Calculated properties

The (10-11) facet of Pt2 Rh1 Sn4 [No. 166] (10.9 Å slab) was studied in PET-OMAD-S (machine-learned potential), where its surface energy per unit area equals 0.86 J/m².

The (1 1 0) facet of Sb2 Si1 Zn1 [No. 122] (6.4 Å slab) was studied in PET-OMAD-S (machine-learned potential), where its surface energy per unit area equals 0.60 J/m².

Within PBEsol, the (100) surface of Fe2Pt2PdNi2 [C2/m] (8.1 Å film) is found to have a surface energy per unit area of 2.51 J/m².

Within HSE06, the (11-20) facet of Ag1 Sc1 Te2 [No. 160] (4.2 Å slab) is found to have a surface energy per unit area of 0.27 J/m².

Within PBEsol, the (11-20) facet of Ir1 Rh1 Si2 Zn4 [No. 187] (6.0 Å slab) (remark: doubtful: the cell's symmetry or starting geometry may have kept it from a lower structure) is found to have a surface energy per unit area of 1.65 J/m².

The (1 0 0) facet of Pt1 Ti5 Zn2 [No. 139] (3.8 Å slab) was studied in PBEsol, where its surface energy per unit area equals 1.94 J/m².

The (1 0 0) facet of Ga4 Sr1 Y1 [No. 119] (6.3 Å slab) was studied in MACE-MPA-0 (machine-learned potential), where its surface energy per unit area equals 0.94 J/m².

Within r²SCAN, the (100) surface of ZrPd2Cu [Pmmn] (6.8 Å film) is found to have a surface energy per unit area of 1.63 J/m².

Within r²SCAN, the (1 1 0) facet of In2 Ir1 Rh1 [No. 225] (9.1 Å slab) is found to have a surface energy per unit area of 1.22 J/m².

Within PBEsol, the (11-20) facet of O6 Pt1 Sr1 Te1 [No. 149] (7.9 Å slab) is found to have a surface energy per unit area of 1.51 J/m².

The (1 1 0) facet of Cu1 Sc1 Se2 [No. 12] (11.1 Å slab) was studied in PBEsol, where its surface energy per unit area equals 0.66 J/m².

The (11-20) facet of Co1 P2 W1 [No. 194] (4.9 Å slab) was studied in r²SCAN, where its surface energy per unit area equals 2.28 J/m².

The (0 0 1) facet of Ir1 Sc1 Y1 [No. 62] (12.8 Å slab) was studied in HISS (remark: doubtful: it includes the strain energy of another functional's geometry), where its surface energy per unit area equals 1.22 J/m².

Within HISS, the (1 1 0) facet of Bi2 Br7 Rb1 [No. 2] (12.7 Å slab) (remark: doubtful: it includes the strain energy of another functional's geometry) is found to have a surface energy per unit area of 0.14 J/m².

Within r²SCAN+D3(BJ)-ATM, the (010) surface of Ag2AsS3 [Imm2] (11.4 Å film) (remark: doubtful: it includes the strain energy of another functional's geometry) is found to have a surface energy per unit area of 0.35 J/m².

Within r²SCAN, the (1 1 0) facet of Hf1 Mo1 Zn1 Zr1 [No. 216] (4.7 Å slab) is found to have a surface energy per unit area of 1.92 J/m².